Computed values

When C8H8I4 in P2_1/c is calculated with HSE06+D3, the electron effective mass m* is 1.74 m0. We ran GGA-PBEsol on RbK4CuAs2 in R-3m and found that its electron effective mass m* is 0.20 m0. We ran AK13 on Y3ScO6 in R3 (under uniaxial strain of -1.6% in the [0001] direction) and found that its electron effective mass m* is 2.61 m0. When LiCdBr3 in C2/m is calculated with r2SCAN+rVV10, the electron effective mass m* is 0.38 m0. When C10H24P2O4 in C2/m is calculated with HLE16 (remark: doubtful), the electron effective mass m* is 3.78 m0. We ran rev-vdW-DF2 on Mo4SeTe7 in P3m1 (-3.6% biaxial strain in the (0001) plane) (remark: doubtful: two programs disagree under rev-vdW-DF2) and found that its electron effective mass m* is 0.46 m0. We ran r²SCAN on AlTaO4 in P1 (remark: doubtful) and found that its electron effective mass m* is 2.00 m0. When Al5Sb3Te3 in Pmm2 is calculated with mBJ, the electron effective mass m* is 0.24 m0.